DFT results

r²SCAN with the gap of HSE06, with independent particles predicts that rhombohedral bismuth magnesium titanate (space group R3) has a n_max at 450 nm of 2.52.